Formula & Space group & Method & Formation energy [eV/atom] \\
\hline
CrFeRhGe & F-43m & GGA-PBEsol & -0.12 \\